## a single Ag adatom on Ni(100)
RPBE results
nearest-neighbor Ni distance at the lowest-energy site: 2.66 angstrom
height above the topmost atom of the clean surface at the most stable adsorption site: 1.98 angstrom
Bader charge at the most stable site: -0.01 e
abs(μ_spin) on the adatom (Hirshfeld, lowest site): 0.02 μB